Computed values

## FN₂Ti₂ (I4/mmm)
r2SCAN results
rigidity modulus: 122 GPa
Young's modulus E: 310 GPa
negative ratio of transverse to axial strain: 0.27
crystal density: 4.51 g cm⁻³
incompressibility K: 223 GPa
universal anisotropy index A^U: 1.8